First-principles data

rev-vdW-DF2 run on bilayer of PtSSe (S-Pt-Se from the bottom) on H-MoTe2 in AbA CbA stacking, site order bottom to top, uppercase = anion, coherently strained layers (remark: not checked against measurements) finished: valence band maximum relative to the vacuum above = -4.861 eV, conduction band minimum relative to the vacuum above = -4.333 eV
optB86b-vdW run on bilayer of H-WSTe (S-W-Te from the bottom) on MoSe2 in AbA BcB stacking, site order bottom to top, uppercase = anion, coherently strained layers (remark: not checked against measurements) finished: valence band maximum relative to the vacuum above = -3.860 eV, conduction band minimum relative to the vacuum above = -3.223 eV
optB86b-vdW run on a 5-layer stack of WSe2 in AbA BaB CbC BaB AbA stacking, sites lettered from the bottom, anions in capitals (remark: not checked against measurements) finished: valence band maximum relative to the vacuum above = -5.069 eV, conduction band minimum relative to the vacuum above = -3.992 eV
rev-vdW-DF2 run on 5-layer stack of MoS2 in AbA BcB CaC AcA CbC stacking, bottom-up stacking notation, uppercase anions (remark: not checked against measurements) finished: valence band maximum relative to the vacuum above = -5.609 eV, conduction band minimum relative to the vacuum above = -4.678 eV